Calculated properties

With r2SCAN+rVV10, we obtain for the rhombohedral zinc phosphorus triselenide(101̄4) surface [R3̄] (top layer Se (out of ZnSe₂), then ZnSe (out of ZnSe₂) and P) an outer atoms move out from slab middle (Se) of -0.02 Å.
Calculations on the D8m pentatungsten trisilicide(101) surface (top layer W, then Si) with r²SCAN yield an outer atoms move out from slab middle (W) of -0.43 Å.
With r²SCAN, we obtain for the (01-11) surface of BaSn2 [P-3m1] (ending in Sn over Ba) an outer atoms move out from slab middle (Sn) of 0.12 Å.
With r²SCAN, we obtain for the rhombohedral Ba₂CdB₆O₁₂(101̄1) surface [R3̄] (top layer O, then O) an outer atoms move out from slab middle (O) of -1.03 Å.
Calculations on the tetragonal CoPdP(101) surface [P4/nmm] (top layer Pd, then Co) with r²SCAN yield an outer atoms move out from slab middle (Pd) of -0.36 Å.
With r²SCAN, we obtain for the (111) surface of BaGa2B2O7 [Cmcm] (ending in half a plane of O over GaB, O, O, half a plane of O and BO) an outer atoms move out from slab middle (O) of 0.22 Å.
With r²SCAN, we obtain for a (001)-oriented surface of tetragonal potassium tetrafluoroargentate(III) [I4/mcm] (top layer a half-occupied layer of Ag, then 2 F) an outer atoms move out from slab middle (Ag) of -1.17 Å.
With r²SCAN, we obtain for the orthorhombic TbPt₂Si(100) surface [Pnma] (top layer Tb, then Si) an outer atoms move out from slab middle (Tb) of -0.22 Å.
With r²SCAN, we obtain for the hexagonal chromium diboride(101̄2) surface [P6₃/mmc] (top layer Cr, then B) an outer atoms move out from slab middle (Cr) of -0.23 Å.
Calculations on the (001) surface of UPS [P4/nmm] (ending in S over U) with r²SCAN yield an outer atoms move out from slab middle (S) of 0.06 Å.
With r²SCAN, we obtain for the tetragonal BaCu₂O₂(100) surface [I4₁/amd] (top layer a half-occupied layer of Cu, then BaCuO₂) an outer atoms move out from slab middle (Cu) of -1.01 Å.
With r²SCAN, we obtain for the tetragonal Sr₃In₂O₆(001) surface [I4/mmm] (top layer O, then Sr) an outer atoms move out from slab middle (O) of 0.00 Å.
Calculations on the hexagonal TmCd₂(0001) surface [P6/mmm] (top layer a half-occupied layer of Tm, then 2 Cd) with r²SCAN yield an outer atoms move out from slab middle (Tm) of -0.34 Å.
With r²SCAN, we obtain for the orthorhombic BaAl₄O₇(100) surface [Pmn2₁] (top layer a half-occupied layer of BaO, then Al) an outer atoms move out from slab middle (O) of 0.14 Å and an outer atoms move out from slab middle (Ba) of -0.08 Å.
With r²SCAN, we obtain for the triclinic TiNbSbO₆(010) surface [P1̄] (top layer O, then O and O) an outer atoms move out from slab middle (O) of 0.10 Å.
Calculations on the (010) surface of Sr3MgRh3 [Cmcm] (ending in 2 Sr over Rh) with r²SCAN yield an outer atoms move out from slab middle (Sr) of -0.23 Å.